| formula | space group | theory | remark | result |
|---|---|---|---|---|
| CaGeSe4Tl2 | I-42m | MACE-MPA-0 (machine-learned potential) | without LO-TO splitting | highest-frequency Γ mode without LO–TO splitting 235 cm-1 |
| Ni2Ru3 | R-3m | MACE-MPA-0 (machine-learned potential) | without LO-TO splitting | highest-frequency Γ mode without LO–TO splitting 201 cm-1 |
| CuAlSnSe4 | I-4 | DFT (r2SCAN) | - | wavenumber of the lowest-lying optical phonon at the Brillouin zone centre (negative if imaginary) 67.02 cm-1 |
| Ta4GaGe | I422 | PET-OMat-S (machine-learned potential) | - | maximum phonon frequency at Γ (simulation cell) 294.0 cm-1 |
| sodium bismuth sulfide (NaBiS2) | I41/amd | N12 | doubtful | average high-frequency dielectric constant 9.480; isotropically averaged refractive index n(λ → ∞) 3.079 |
| palladium platinum sulfide (Pd3PtS4) | Fmmm | DFT-PBEsol | - | volume per atom 18 Å3/atom |
| BiCdPSi | I212121 | DFT (r2SCAN) | without LO-TO splitting | highest-frequency Γ mode without LO–TO splitting 413 cm-1 |
| barium gold silicide (Ba2AuSi) | R3m | DFT-PBEsol | - | volume per atom 37 Å3/atom |